SiF2Cl2 model by our DFT code (PBE-D3) -> E_lattice 37.2 kJ mol⁻¹, molar volume 68.3 cm³/mol, volumetric mass density 2.00 g cm⁻³
CF2(CN)2 model by VASP (vdW-DF2) -> E_lattice 51.8 kJ mol⁻¹, volumetric mass density 1.65 g cm⁻³
CCl3(CH3) by Quantum ESPRESSO (B86bPBE-XDM) -> E_lattice 44.7 kJ mol⁻¹, molar volume 77.4 cm³/mol, volumetric mass density 1.72 g cm⁻³
SiH3F model by r2SCAN-D4 -> E_lattice 30.3 kJ mol⁻¹, molar volume 37.3 cm³/mol, volumetric mass density 1.34 g cm⁻³
SiF2I2 model by Quantum ESPRESSO (B86bPBE-XDM) -> E_lattice 48.4 kJ mol⁻¹, molar volume 85.7 cm³/mol, volumetric mass density 3.73 g cm⁻³
SiHClBr2 by VASP (PBE-TS) -> E_lattice 46.5 kJ mol⁻¹, molar volume 87.1 cm³/mol, volumetric mass density 2.58 g cm⁻³